Computed values

Ba8Hf6O19(O2) (C2) by r2SCAN => energy of formation -3.4 eV/atom
Y4Ta12O35Se (P1, #1), without spin polarization by r²SCANh => energy of formation -3.2 eV/atom
Mo2TcGe3Si3 (P212121, #19) by r2SCAN => energy of formation -0.3 eV/atom
carborundum (Pm, #6) by r2SCAN => energy of formation -0.2 eV/atom; vs experimental value: SiC (phase not stated): formation enthalpy = -15 kcal/mol (298 K)